DFT results

Q: What does HSE06-D3(BJ)//r2SCAN+rVV10 give for the reaction O-H* + O-Si(SiCl3)Cl2* → (O)2Si(SiCl3)Cl* + HCl (later ligand exchange; following O-H* + Si2Cl6 → O-Si(SiCl3)Cl2* + HCl; the grafted Si is bonded to one O of the surface; SiCl3 = trichlorosilyl) on Si(100) (2×1) dimer surface, one OH and one H per dimer, OH on the same-side atom of successive dimers (A = 1.18 nm² per surface cell) (remark: not checked against measurements; includes a rearrangement after desorption; may be largely strain)?
A: The E_des of the gaseous product is -0.23 eV.

Q: What does ωB97M-V//ωB97X-D3(BJ) give for the reactant complex of the gas-phase protolysis WH2Cp2 + CH3OH → WH(CH3O)Cp2 + H2 (singlet) (remark: not checked against measurements)?
A: The ΔH(298 K) relative to separated reactants is -30.1 kJ mol⁻¹.

Q: What does ωB97M-V/SMD//B3LYP-D4 give for the first intermediate in the aqueous cleavage of the Si-Ge bond of SiH2(OH)-Ge(SiH3)3 (a cluster model of SiGe) by water (3 further explicit waters, in pure water, associative path; at this point: adduct)?
A: The Si-Ge Wiberg bond order (bond to the leaving group) is 0.78, the intrinsic atomic orbital (IAO) charge on the Si center is 1.02 e and the IAO charge q(Ge) of the leaving atom is -0.39 e.

Task: estimate the rev-vdW-DF2 result for MoO₂I₂(ads) → MoOI₂(ads) + O(ads) on Si-terminated Mo₅Si₃(110) (remark: it probably has a faster way to split).
Answer: Mo-O separation at the saddle point for the dissociating bond 2.39 Å, absolute value of the transition-state imaginary frequency, frozen slab 204 1/cm, transition-state net Bader charge of the adsorbate -2.50 e and ZPE correction to Ea,fwd -0.01 eV

Task: estimate the scalar-relativistic r2SCAN result for an isolated pair of neutral Ar and Fe atoms (lowest electronic state found).
Answer: highest occupied molecular orbital energy at a separation of 1.8 Å -3.81 eV, highest occupied molecular orbital energy at a separation of 2 Å -3.92 eV, highest occupied molecular orbital energy at a separation of 2.2 Å -3.83 eV, highest occupied molecular orbital energy at a separation of 2.4 Å -3.89 eV, highest occupied molecular orbital energy at a separation of 2.6 Å -3.99 eV and highest occupied molecular orbital energy at a separation of 2.8 Å -4.10 eV

Q: What does PBE0-D3(BJ)//ωB97X-D3(BJ) give for the gas-phase dissociative ionization e⁻ + Ta(NtBu)H2 → TaH2⁺ + NtBu + 2 e⁻ (remark: not checked against measurements)?
A: The minimum energy thermochemically required for the reaction at 0 K is 13.69 eV.

Q: What does ωB97X-D3(BJ) give for gaseous GeOI⁺ (singlet, rearranged, cation of: iodooxogermanium)?
A: The distance between Ge and O is 1.744 Å, the distance between Ge and I is 2.720 Å and the I-Ge-O bond angle is 48 deg.

Task: estimate the B2GP-PLYP-D3(BJ)//ωB97X-D3(BJ) result for gaseous SiCp (name: (cyclopentadienyl)silicon) (remark: not checked against measurements; a ground state's spin is unsure).
Answer: adiabatic EA (anion rearranges during geometry optimization) 0.59 eV and vertical electron detachment energy of the rearranged anion 1.44 eV

Q: What does r2SCAN-D4//ωB97X-D3(BJ) give for the encounter complex in the gas-phase formation of Mo(OSiH₃)(OH)F₄ from MoOF₄ and SiH₃OH (singlet; second reactant: a molecular model of a lone silanol, in its smallest model; surface modeled: silica) (remark: not checked against measurements)?
A: The ΔH(298 K) relative to separated reactants is -62.0 kJ mol⁻¹.

Task: estimate the r2SCAN on HSE06 geometries result for Au on Zn's site in wurtzite ZnO (P63mc) (charge +2, spin 1/2, about Cs symmetry, nucleus: O with 1 Au at 2.03 Å and 3 Zn at 2.04 to 2.10 Å, 3.13 Å from the atom with the most spin).
Answer: ¹⁷O quadrupole coupling constant -7.05 MHz and Voronoi spin population of the atom 0.014 electrons

Task: estimate the GGA-PBEsol result for Cu_4/β-Mo₂N(001) (bare surface) (lowest-energy flat-lying configuration).
Answer: closest Cu···Cu contact within the cluster 2.48 Å, distance to the nearest surface N atom 1.97 Å, Bader charge transfer from the cluster to the support (positive when the cluster loses electrons) -0.74 e, cluster net spin magnetic moment from Hirshfeld analysis 0.0 μ_B and adhesion energy relative to the free cluster frozen in its supported geometry (positive = bound) 10.58 eV

Q: What does LC-ωPBE-D3(BJ)/SMD//B3LYP-D4 give for Si–Cl cleavage through HF-assisted water attack on Si(OH)₃-Cl in aqueous solution (plus 3 explicit H2O, etchant conc. 1 M, proceeding associatively on a path other than the lowest found) (remark: this method missed its lab check)?
A: The Gibbs free energy barrier at 25 °C (largest rise from the reactants or any preceding minimum) is 55.3 kJ mol⁻¹.